crystal, symmetry, theory, heat of formation [eV atom⁻¹]
LuInOS, Cmme, r²SCAN+D3(BJ), -2.06
hexagonal Mg3BN3, -, DFT-PBEsol, -0.90